[MS-PBEl] (010) orthorhombic SnGeTe3 surface (space group Ima2), 18.9 Å thick (remark: doubtful): density of states within about 0.2 eV of the Fermi level = 0.198 states/eV per atom
[LDA] (100) tetragonal InZrSc2 surface (space group I4/mmm), 10.9 Å thick: work function = 3.65 eV
[r2SCAN] Y2AgCu4Ga3 (space group C222): lattice constant a = 5.801 Å, lattice constant b = 5.809 Å, lattice constant c = 10.22 Å
[MS1] tetragonal SnGe2N4 (space group I-42d), neutral nitrogen vacancy, simulation box of 28 atoms: net spin moment of the cell = 1 μB, largest spin moment on one atom = 0.192 μB
[r2SCAN] monoclinic Cu4Ag8La (space group C2/m), substitutional palladium on the silver site (14-fold site), 1 of 16 replaced: density of states within about 0.4 eV of the Fermi level = 0.332 states/eV per atom
[LDA] monoclinic Cu2Rb3CsAs2 (space group Pm), neutral rubidium vacancy (next to 4 As, 2 Cs, 4 Cu and 5 Rb), simulation box of 32 atoms (remark: doubtful: the moment doesn't fit the electron count, so bands are partly filled on this k-mesh): net spin moment of the cell = 0.887 μB, largest spin moment on one atom = 0.134 μB
[PET-OMat-S (machine-learned potential)] tetragonal YB4 (space group P4/mbm), substitutional bismuth on the yttrium site, 1 of 8 replaced: substitution energy = 5.48 eV
[HSE03+SOC] (110) cubic Al2NiRh surface (space group Fm-3m), 12.4 Å thick: work function = 4.90 eV
[r2SCAN+D4] InAl2As3 (space group Cc), (010) surface, 6.2 Å film: ionization potential = 5.42 eV
[HSE06+D3(BJ)] Hf2ZrTaS8 (space group C2/m) (remark: doubtful: it includes the strain energy of another functional's geometry): formation energy = -1.67 eV/atom
[OFR2] triclinic InPd3As (space group P1), neutral indium vacancy (site 1 of 2), 30-atom supercell, elemental reference states (remark: doubtful: it includes the strain energy of another functional's geometry): formation energy = 1.77 eV
[r2SCAN] (110) tetragonal IrTaTi2 surface (space group P4/mmm), 8.7 Å thick: surface energy = 2.27 J/m2
[r2SCAN] tetragonal Pd2Pt9Ti (space group P4/mmm), neutral titanium antisite on the platinum site (site 1 of 4), simulation box of 24 atoms: mean outward shift of the defect site's first shell of neighbours = -0.021 Å, largest shift of a host atom = 0.046 Å
[optB88-vdW] La4Ni3Pb4 (space group R3), Sr substituting for La (7-fold site), 1 in 12 (remark: doubtful: it includes the strain energy of another functional's geometry): substitution energy = 0.19 eV
[EAM (force field)] orthorhombic Mo5WTa6 (space group Immm): volume = 16.7 Å³/atom
[PBEsol] (101) tetragonal Be2SrP2 surface (space group I4/mmm), 10.5 Å thick: ionization potential = 4.87 eV
[PBEsol] monoclinic Ge4Sn5SiC6 (space group Cm): volume = 16.8 Å³/atom
[PET-OMat-S (machine-learned potential)] orthorhombic W5Ta7 (space group Cmmm), neutral tungsten antisite on the tantalum site (next to 8 Ta), 24-atom simulation cell, W-rich chemical potentials: formation energy = -0.33 eV
[HSE06] rhombohedral Sn6AuPd8 (space group R-3), neutral palladium interstitial, 30-atom supercell, elemental reference states (remark: doubtful: it includes the strain energy of another functional's geometry): formation energy = -1.17 eV
[r2SCAN+D3(BJ)] W4MoS7Se3 (space group Cm), sheet, 2 layers (remark: doubtful): ionization potential = 5.56 eV
[r2SCAN] (010) orthorhombic NiMo2W3 surface (space group Amm2), 6.4 Å thick: work function = 4.20 eV
[r2SCAN] ZrTe, neutral zirconium antisite on the tellurium site in a sheet, simulation box of 36 atoms (remark: doubtful): net spin moment of the cell = 2.001 μB
[PBEsol] SiSbSe3, neutral Se vacancy in a sheet, 30-atom cell: electron affinity = 4.50 eV
[LDA] TiAuIn (space group Cmcm) (remark: doubtful: the average over energy may be far from the value at the Fermi level itself, and can even change the other way): density of states within about 0.4 eV of the Fermi level = 0.967 states/eV per atom
[SG4] (10-11) rhombohedral Pt2PdSb2 surface (space group R-3m), 10.3 Å thick (remark: doubtful: it includes the strain energy of another functional's geometry): surface energy = 1.13 J/m2
[TPSS] orthorhombic GaAu (space group Pnma): density of states within about 0.4 eV of the Fermi level = 0.257 states/eV per atom
[r2SCAN] orthorhombic Lu2Ba2O5 (space group Ima2), neutral lithium in an interstitial position, simulation box of 36 atoms (remark: doubtful): net spin moment of the cell = 1 μB
[r2SCAN+SOC] rhombohedral In2S (space group R-3m): density of states within about 0.4 eV of the Fermi level = 0.309 states/eV per atom
[PBEsol+SOC] (11-20) trigonal Ti2TaO6 surface (space group P-31m), 5.0 Å thick: electron affinity = 4.31 eV
[r2SCAN] (100) monoclinic AlInCu2S2Se2 surface (space group C2), 13.8 Å thick: surface energy = 0.94 J/m2
[PET-OMAD-S (machine-learned potential)] (11-20) rhombohedral Zn2Hg2MgTe5 surface (space group R3m), 4.5 Å thick: surface energy = 0.21 J/m2
[PET-OMat-S (machine-learned potential)] Pd5Cu2Sb (space group C2/m), neutral Pd vacancy (next to 8 Pd and 4 Sb), 32-atom cell, from the pure elements: formation energy = 0.58 eV